First-principles data

| crystal | symmetry | case | method | result | experimental value |
|---|---|---|---|---|---|
| thortveitite (Sc2Si2O7) | C2/m | - | r2SCAN | theoretical density 3.39 g/cm^3; formation energy with respect to competing phases -31 meV atom⁻¹; energy of cohesion 6.83 eV/atom | density = 3.39 g/cm³ |
| BaAu₂S₂ | #141 | - | HSE06 | formation energy -1.1 eV/atom | - |
| HfNiGa | #189 | - | r2SCAN | theoretical density 11.26 g/cm^3; formation energy with respect to competing phases -65 meV atom⁻¹; energy of cohesion 5.31 eV/atom; D(EF) 0.25 per eV per atom | - |
| NiPt₂ | #62 | - | r2SCAN | hyperbolic window width ΔE 0.00 eV; CIELAB chroma C*ab 3; perceptual lightness L* 87.3; color coordinate a* 1; colour coordinate b* 3; smallest principal value of ħω_p 4.23 eV | - |
| Li3Ag2 | P4/mmm | - | r2SCAN+rVV10 | bulk modulus B 30 GPa | - |
| (CH₃NH₃)₂ZnBr₄ | #64 | - | HSE06+D3 | calculated direct gap Eg^dir 3.97 eV; theoretical density 2.70 g/cm^3; formation energy with respect to competing phases 59 meV atom⁻¹ | - |
| TbCuOSe | P4/nmm | - | Boltzmann equation in r2SCAN | average frequency-normalised phonon linewidth at 300 K (Boltzmann transport, r2SCAN) 13.80 % | - |
| Al₂SbP | #122 | gap: own, wavelength: 589, thickness: 500 | r2SCAN with independent particles and r2SCANh's gap, at long wavelengths | n(0) (IPA) 2.93; IPA birefringence Δn(0) in the static limit 0.015 | - |
| Ca₄ZnO₅ | #79 | - | r2SCAN | highest piezoelectric coupling k² for thickness-longitudinal vibration 6.1 %; piezoelectric charge coefficient d33 along the direction of its maximum 7.7 pC/N; maximum longitudinal piezoelectric constant e33 1.27 C/m2; largest thin-film transverse piezoelectric coefficient e31,f 0.39 C/m2; maximum piezoelectric voltage constant g33 54.6 mV m/N; maximum piezoelectric energy-harvesting FOM (e31,f)²/(ε_0ε_r) 1.1 GPa | - |
| Sr₇Pb₃N₂ | #65 | - | Boltzmann equation in the hybrid HSE06 | proportion of lattice thermal conductivity due to interband phonon tunnelling at 300 K (Boltzmann transport, HSE06) 10.38 %; mean relative phonon linewidth at 300 K (BTE, HSE06) 3.10 % | - |
| Ti₃PtN | #63 | - | r2SCAN+rVV10 | net magnetization 0.0 μ_B/atom | - |
| NiMnFeS₄(011) | #74 | - | r2SCAN | work function Φ 6.0 eV | - |
| CoPSe | #61 | - | phonons at Γ and the response to a field (r2SCAN+rVV10) | DC dielectric constant specified in the AMSET settings 22.4; effective POP energy 49 meV | - |
| Cr₂SiO₅ | #141 | - | r2SCAN | bulk modulus B 211 GPa | - |
| AgHg2AlS4 | I-4 | - | r2SCAN+rVV10 | theoretical density 5.95 g/cm^3; formation energy with respect to competing phases 32 meV atom⁻¹; energy of cohesion 3.13 eV/atom | - |
| LaMoO₄(111̄) | #15 | - | r2SCAN+rVV10 | surface energy σ 1.1 J/m2 | - |